Mn2 O4 Si1 (I-42d) was studied in r2SCAN+U, where its largest altermagnetic splitting equals 0.29 eV, its mean altermagnetic splitting equals 0.028 eV and its lead of the best altermagnetic order over the best other equals 10.0 meV per magnetic atom. KCuFe2Se4·H2O (P41) was studied in r2SCAN, where its largest altermagnetic splitting equals 0.26 eV, its mean altermagnetic splitting equals 0.073 eV and its lead of the best altermagnetic order over the best other equals 0.1 meV per magnetic atom. orthorhombic LaTiO3 was studied in r2SCAN+U, where its largest altermagnetic splitting equals 0.03 eV, its mean altermagnetic splitting equals 0.009 eV and its lead of the best altermagnetic order over the best other equals 2.2 meV per magnetic atom. Cr1 O3 Y1 (R3c) was studied in r2SCAN+U, where its largest altermagnetic splitting equals 0.13 eV, its mean altermagnetic splitting equals 0.022 eV and its lead of the best altermagnetic order over the best other equals 8.9 meV per magnetic atom. O4 V3 (I41/amd) was studied in r2SCAN+U, where its largest altermagnetic splitting equals 0.15 eV, its mean altermagnetic splitting equals 0.034 eV and its lead of the best altermagnetic order over the best other equals 0.8 meV per magnetic atom. Ag1 F2 (Pna21) was studied in r2SCAN, where its largest altermagnetic splitting equals 0.17 eV, its mean altermagnetic splitting equals 0.017 eV and its lead of the best altermagnetic order over the best other equals 8.6 meV per magnetic atom. Within r2SCAN, α-Fe2O3 is found to have a largest altermagnetic splitting of 0.35 eV and a lead of the best altermagnetic order over the best other of 94.0 meV per magnetic atom. As2 Cu2 O7 (Fdd2) was studied in r2SCAN+U, where its largest altermagnetic splitting equals 0.12 eV, its mean altermagnetic splitting equals 0.018 eV and its lead of the best altermagnetic order over the best other equals 0.0 meV per magnetic atom.